{"formula": "ScAg5", "sg": "P4/mmm", "case": "copper at the silver position (CuAg) (next to 10 Ag), on 1 of 20 sublattice sites", "xc": "MACE-MPA-0 (machine-learned potential)", "substitution energy [eV]": 0.36}
{"formula": "Heusler ZrCo2Al", "case": "lead at the aluminum position (PbAl), on 1 of 8 sublattice sites", "xc": "r2SCAN+rVV10", "substitution energy [eV]": 1.61}
{"formula": "Mg2SiTe4", "sg": "I-42m", "case": "Sb substituting for Te, 1 in 20", "xc": "PET-OMat-S+D3(BJ) (machine-learned potential)", "substitution energy [eV]": 1.55}
{"formula": "Ti4Cu2O", "sg": "Fd-3m", "case": "Zr substituting for Ti (6-fold site), 1 in 16", "xc": "HSE06", "substitution energy [eV]": 0.41}
{"formula": "La5Ir2Sn", "sg": "Fmmm", "case": "bismuth at the tin position (BiSn), on 1 of 4 sublattice sites", "xc": "HSE06", "substitution energy [eV]": -0.45}
{"formula": "B1 cadmium oxide", "case": "nitrogen at the oxygen position (NO), on 1 of 16 sublattice sites", "xc": "GGA-PBEsol", "substitution energy [eV]": 4.37}
{"formula": "Hf4N5", "sg": "I4/m", "case": "carbon at the nitrogen position (CN) (4-fold site), on 1 of 20 sublattice sites", "xc": "vdW-DF", "remark": "doubtful: it includes the strain energy of another functional's geometry", "substitution energy [eV]": 2.62}
{"formula": "CaPdBN", "sg": "P4/nmm", "case": "strontium at the calcium position (SrCa), on 1 of 16 sublattice sites", "xc": "PET-OMat-S (machine-learned potential)", "substitution energy [eV]": 0.32}
{"formula": "B-type scandium oxide", "case": "gold at the scandium position (AuSc) (site 2 of 3), on 1 of 12 sublattice sites", "xc": "HSE06", "substitution energy [eV]": 9.93}
{"formula": "Cs2Ag2HfSe4", "sg": "C222", "case": "titanium at the hafnium position (TiHf), on 1 of 4 sublattice sites", "xc": "HSE06", "remark": "doubtful: it includes the strain energy of another functional's geometry", "substitution energy [eV]": 0.47}
{"formula": "AuNiSb", "sg": "F-43m", "case": "mercury at the gold position (HgAu), on 1 of 8 sublattice sites", "xc": "HSE06", "remark": "doubtful", "substitution energy [eV]": 0.11}
{"formula": "BaSi2 (barium disilicide)", "sg": "P4332", "case": "rubidium at the barium position (RbBa), on 1 of 8 sublattice sites", "xc": "r²SCAN", "substitution energy [eV]": 1.54}
{"formula": "TiAl3-type Pd3In", "sg": "I4/mmm", "case": "Si substituting for Pd (site 2 of 2), 1 in 24", "xc": "r²SCAN", "remark": "doubtful", "substitution energy [eV]": 0.48}
{"formula": "Sr5Pb3F", "sg": "Fmmm", "case": "phosphorus at the fluorine position (PF), on 1 of 4 sublattice sites", "xc": "r2SCAN+rVV10", "remark": "doubtful: a label or description may not fit the structure that was computed", "substitution energy [eV]": 5.38}
{"formula": "pyrochlore lutetium stannate", "case": "titanium at the lutetium position (TiLu), on 1 of 8 sublattice sites", "xc": "rMS-RPBEl", "remark": "doubtful: it includes the strain energy of another functional's geometry", "substitution energy [eV]": 2.93}
{"formula": "SrRhGeSi2", "sg": "I4mm", "case": "arsenic at the silicon position (AsSi), on 1 of 10 sublattice sites", "xc": "HSE06", "substitution energy [eV]": -0.32}
{"formula": "γ′-Ni3Al", "sg": "Pm-3m", "case": "Ge substituting for Ni, 1 in 24", "xc": "GGA-PBEsol", "substitution energy [eV]": -0.73}
{"formula": "RbAgC2", "sg": "P4/mmm", "case": "arsenic at the carbon position (AsC), on 1 of 16 sublattice sites", "xc": "r²SCAN", "substitution energy [eV]": 1.76}
{"formula": "LiNbO3-type ZnTiO3", "sg": "R3c", "case": "Mo substituting for Zn, 1 in 8", "xc": "vdW-DF2", "remark": "doubtful: it includes the strain energy of another functional's geometry", "substitution energy [eV]": 1.06}
{"formula": "Ge2SSe", "sg": "P3m1", "case": "Cl substituting for S (site 1 of 3), 1 in 12", "xc": "GGA-PBEsol", "remark": "doubtful", "substitution energy [eV]": 0.42}
{"formula": "ordered Ir3In0.5Al0.5", "sg": "P4/mmm", "case": "gold at the iridium position (AuIr) (next to 4 In and 8 Ir), on 1 of 24 sublattice sites", "xc": "HSE06", "remark": "doubtful: it includes the strain energy of another functional's geometry", "substitution energy [eV]": 0.16}
{"formula": "Ga3AlSb4", "sg": "Amm2", "case": "Sn substituting for Sb (next to 4 Ga), 1 in 16", "xc": "r²SCAN", "substitution energy [eV]": 0.82}
{"formula": "H4MnAs3NS6", "sg": "R3", "case": "phosphorus at the nitrogen position (PN), on 1 of 4 sublattice sites", "xc": "r2SCAN+rVV10", "remark": "doubtful: it includes the strain energy of another functional's geometry", "substitution energy [eV]": 2.53}
{"formula": "NbIr3", "sg": "Pm-3m", "case": "Fe substituting for Nb, 1 in 8", "xc": "SevenNet-l3i5 (machine-learned potential)", "substitution energy [eV]": 2.11}
{"formula": "ordered In0.5Al0.5Sb", "sg": "R3m", "case": "zinc at the aluminum position (ZnAl) (site 2 of 2), on 1 of 8 sublattice sites", "xc": "GGA-PBEsol", "substitution energy [eV]": 0.41}
{"formula": "chalcopyrite cadmium tin arsenide", "case": "copper at the cadmium position (CuCd), on 1 of 8 sublattice sites", "xc": "PET-OMAD-S+D3(BJ) (machine-learned potential)", "substitution energy [eV]": 0.59}
{"formula": "TiPt2S5Se", "sg": "P3m1", "case": "As substituting for Se, 1 in 4", "xc": "r2SCAN+D3(BJ)", "substitution energy [eV]": 1.71}
{"formula": "Ag2MnSnS4", "sg": "I-4", "case": "antimony at the tin position (SbSn), on 1 of 4 sublattice sites", "xc": "r²SCAN", "substitution energy [eV]": 1.50}
{"formula": "double perovskite Sr2AlTaO6", "case": "substitutional Bi impurity at the Al site, 1/4 substitution", "xc": "r²SCAN", "remark": "doubtful: two programs disagree under PBEsol", "substitution energy [eV]": 8.86}
{"formula": "Hf2Cu2Ga", "sg": "P4/mbm", "case": "lithium at the gallium position (LiGa), on 1 of 6 sublattice sites", "xc": "HSE06", "remark": "doubtful: it includes the strain energy of another functional's geometry", "substitution energy [eV]": 1.85}
{"formula": "Zr2N2Te", "sg": "P-3m1", "case": "tantalum at the zirconium position (TaZr), on 1 of 12 sublattice sites", "xc": "LDA", "remark": "doubtful: it includes the strain energy of another functional's geometry", "substitution energy [eV]": 1.75}
{"formula": "Nb2O5 (niobium pentoxide)", "sg": "P-1", "case": "nickel at the niobium position (NiNb), on 1 of 8 sublattice sites", "xc": "optB88-vdW", "remark": "doubtful: it includes the strain energy of another functional's geometry", "substitution energy [eV]": 10.18}